Calculated properties

[r2SCAN meta-GGA] Ba3Ho2Cu2PtO10 in C2/m, #12: rms displacement of Ba along the a axis at 298 K = 0.074 angstrom, √⟨u_b²⟩ of Ba at 298 K = 0.080 angstrom, square root of the c-axis mean-square displacement (MSD) of Ba at 298 K = 0.099 angstrom, rms displacement of Ho along the a axis at 298 K = 0.065 angstrom, √⟨u_b²⟩ of Ho at 298 K = 0.064 angstrom, square root of the c-axis mean-square displacement (MSD) of Ho at 298 K = 0.064 angstrom
[r2SCAN meta-GGA] diiron carbide (Fe2C) in Pnnm, #58: rms displacement of Fe along the a axis at 298 K = 0.067 angstrom, √⟨u_b²⟩ of Fe at 298 K = 0.066 angstrom, square root of the c-axis mean-square displacement (MSD) of Fe at 298 K = 0.063 angstrom, rms displacement of C along the a axis at 298 K = 0.072 angstrom, √⟨u_b²⟩ of C at 298 K = 0.072 angstrom, square root of the c-axis mean-square displacement (MSD) of C at 298 K = 0.062 angstrom
[r2SCAN meta-GGA] Fe2Co3 in I4/mmm: square root of the c-axis mean-square displacement (MSD) of Fe at 298 K = 0.059 angstrom, 298 K rms displacement ⟨u_⊥c²⟩^(1/2) of iron atoms = 0.058 angstrom, square root of the c-axis mean-square displacement (MSD) of Co at 298 K = 0.058 angstrom, 298 K rms displacement ⟨u_⊥c²⟩^(1/2) of cobalt atoms = 0.060 angstrom
[r2SCAN meta-GGA] AgGa5Se8 in C2, #5: rms displacement of Ag along the a axis at 298 K = 0.156 angstrom, √⟨u_b²⟩ of Ag at 298 K = 0.149 angstrom, square root of the c-axis mean-square displacement (MSD) of Ag at 298 K = 0.152 angstrom, rms displacement of Ga along the a axis at 298 K = 0.111 angstrom, √⟨u_b²⟩ of Ga at 298 K = 0.106 angstrom, square root of the c-axis mean-square displacement (MSD) of Ga at 298 K = 0.111 angstrom
[r2SCAN meta-GGA] Li2SrSnS4 in I-42m, #121: square root of the c-axis mean-square displacement (MSD) of Li at 298 K = 0.175 angstrom, 298 K rms displacement ⟨u_⊥c²⟩^(1/2) of lithium atoms = 0.132 angstrom, square root of the c-axis mean-square displacement (MSD) of Sr at 298 K = 0.119 angstrom, 298 K rms displacement ⟨u_⊥c²⟩^(1/2) of strontium atoms = 0.113 angstrom, square root of the c-axis mean-square displacement (MSD) of Sn at 298 K = 0.101 angstrom, 298 K rms displacement ⟨u_⊥c²⟩^(1/2) of tin atoms = 0.093 angstrom
[r2SCAN meta-GGA] La2ZnTi2O8 in P-4m2: square root of the c-axis mean-square displacement (MSD) of La at 298 K = 0.073 angstrom, 298 K rms displacement ⟨u_⊥c²⟩^(1/2) of lanthanum atoms = 0.068 angstrom, square root of the c-axis mean-square displacement (MSD) of Zn at 298 K = 0.096 angstrom, 298 K rms displacement ⟨u_⊥c²⟩^(1/2) of zinc atoms = 0.088 angstrom, square root of the c-axis mean-square displacement (MSD) of Ti at 298 K = 0.080 angstrom, 298 K rms displacement ⟨u_⊥c²⟩^(1/2) of titanium atoms = 0.059 angstrom
[r2SCAN meta-GGA] Ba3Rh2O9 in R-3c, #167: square root of the c-axis mean-square displacement (MSD) of Ba at 298 K = 0.105 angstrom, 298 K rms displacement ⟨u_⊥c²⟩^(1/2) of barium atoms = 0.088 angstrom, square root of the c-axis mean-square displacement (MSD) of Rh at 298 K = 0.081 angstrom, 298 K rms displacement ⟨u_⊥c²⟩^(1/2) of rhodium atoms = 0.070 angstrom, square root of the c-axis mean-square displacement (MSD) of O at 298 K = 0.103 angstrom, 298 K rms displacement ⟨u_⊥c²⟩^(1/2) of oxygen atoms = 0.096 angstrom
[r2SCAN meta-GGA] Y2HfO5 in Pnma, #62: rms displacement of Y along the a axis at 298 K = 0.069 angstrom, √⟨u_b²⟩ of Y at 298 K = 0.063 angstrom, square root of the c-axis mean-square displacement (MSD) of Y at 298 K = 0.066 angstrom, rms displacement of Hf along the a axis at 298 K = 0.058 angstrom, √⟨u_b²⟩ of Hf at 298 K = 0.054 angstrom, square root of the c-axis mean-square displacement (MSD) of Hf at 298 K = 0.060 angstrom